DFT results

With PBEsol, we obtain for a (11-20) slab of ordered Sn0.5Ge0.5 in P63mc (8.6 Å film, hydrogen-capped) a valence band maximum below the vacuum level of 4.67 eV.
With LDA, we obtain for a free-standing 2D crystal of ordered GaTe0.5Se0.5 in P3m1 (1 layer) (remark: doubtful) a valence band maximum below the vacuum level of 5.27 eV.
With PBE, we obtain for a C_N center (next to 2 B) in a sheet of AlBN2 (1 in 16) a valence band maximum below the vacuum level of 5.21 eV.
Calculations on a (110) slab of zircon (ZrSiO4) (7.0 Å film) with HSE06@PBE yield a valence band maximum below the vacuum level of 9.04 eV.